compound; system; method; remark; standard Gibbs free energy change at 25 °C [kJ mol⁻¹]
aqueous conversion of [TaF4(OH)2]⁻ (octahedral, singlet) to [TaOF4(H2O)]⁻ (octahedral, singlet); balancing H2O in the liquid state; LC-ωPBE-D3(BJ)/SMD//B3LYP-D4 with no outer waters; not checked against measurements; 14.0